## Sc3GaBAlN6 (Cm)
MACE-MPA-0 (machine-learned potential) results
remark: doubtful: the cell and its end members may not have kept one structure
ΔE_mix vs. Cm Sc3Ga2AlN6 and Cm Sc3B2AlN6: 46.39 meV/atom